Calculated properties

substoichiometric antipolar Pbca Hf$_{0.5}$Zr$_{0.5}$O$_2$ missing 1.56% of its oxygen atoms, with the vacancies uncompensated, in-plane cell vectors of the polar phase's (111) plane scaled by 0% biaxial strain, own orientation of lowest energy, one special quasi-random Hf$_{16}$Zr$_{16}$O$_{63}$ cell / DFT (PBEsol) (remark: not checked against measurements) / min(a$_{pc}$, b$_{pc}$, c$_{pc}$): 5.017 angstrom / median of the three pseudocubic lattice parameters: 5.050 angstrom / longest edge of the pseudocubic cell: 5.236 angstrom
HfO$_2$ in the tetragonal P42/nmc phase with 6.25% magnesium and 6.25% tungsten substitution on the cation sublattice, no applied stress, one SQS realization with cell contents Hf$_{28}$Mg$_2$W$_2$O$_{64}$ / HSE06 hybrid DFT (remark: not checked against measurements; the tetragonal cell is distorted, and is tetragonal only on average) / min(a$_{pc}$, b$_{pc}$, c$_{pc}$): 5.053 angstrom / median of the three pseudocubic lattice parameters: 5.063 angstrom / longest edge of the pseudocubic cell: 5.277 angstrom
non-polar orthorhombic HfO$_2$ (space group Pbcn) co-doped with 3.12 cat.% Al and 3.12 cat.% V, no applied stress, one SQS realization with cell contents Hf$_{30}$AlVO$_{64}$ / r2SCAN meta-GGA (remark: not checked against measurements) / min(a$_{pc}$, b$_{pc}$, c$_{pc}$): 4.879 angstrom / median of the three pseudocubic lattice parameters: 5.187 angstrom / longest edge of the pseudocubic cell: 5.713 angstrom